Simulation summary

r²SCAN+D4 run on Y₂GeBr₂ in R3̄m finished: mean electron effective mass = 0.40 m_e